Simulation summary

| crystal | symmetry | case | theory | remark | surface formation energy [J m⁻²] |
|---|---|---|---|---|---|
| Cu2SnTe3 | Imm2 | (010) surface, 12.9 Å film | WC | - | 0.40 |
| tetragonal Al1 Zn3(110) | P4/mmm | film thickness 5.9 Å | hybrid DFT (HSE06) | doubtful: it includes the strain energy of another functional's geometry | 0.96 |